When DyAs in Fm-3m is calculated with r2SCAN + spin-orbit coupling (remark: The undoped crystal's own electrons and holes change the coefficient by 10 μV/K or more up to 10²⁰ per cm³ at 300 K, up to 10²¹ at 600 K and up to 10²¹ at 900 K, and the second set's often at heavier doping and lower temperature too. Those values, of which some even have their sign reversed, hang on the overlap, and on giving electrons and holes the same relaxation time. r2SCAN can close a real gap. In the DFT code and without spin-orbit coupling, HSE06 gives these bands no gap), the ratio of electrical conductivity to relaxation time at room temperature without doping is 79 ×10¹⁸ per Ω m s, the ratio of electrical conductivity to relaxation time at 600 K without doping is 81 ×10¹⁸ per Ω m s and the ratio of electrical conductivity to relaxation time at 900 K without doping is 84 ×10¹⁸ per Ω m s.

We ran r2SCAN on TaNbO$_{2}$N$_{2}$ in C2/m, No. 12 (absolute temperature 300 K) and found that its median mean free path of heat-carrying phonons is 41 nm, its median phonon group velocity (heat-carrying modes) is 3.0 km/s and its median lifetime of heat-carrying phonons is 9.7 ps.

We ran r2SCAN+rVV10 on the potassium phosphide K$_{2}$P$_{3}$ in Fmmm, No. 69 and found that its per-axis rms displacement of K atoms from equilibrium at 298 K is 0.151 Å and its per-axis rms displacement of P atoms from equilibrium at 298 K is 0.141 Å.

We ran r2SCAN on ZnAl2O4 spinel in Fd-3m and found that its square root of the 1D mean-square displacement of O at 0 K is 4.8 pm, its square root of the 1D mean-square displacement of O at room temperature is 6.1 pm, its square root of the 1D mean-square displacement of Al at 0 K is 4.1 pm, its square root of the 1D mean-square displacement of Al at room temperature is 5.6 pm, its square root of the 1D mean-square displacement of Zn at 0 K is 3.8 pm and its square root of the 1D mean-square displacement of Zn at room temperature is 6.4 pm.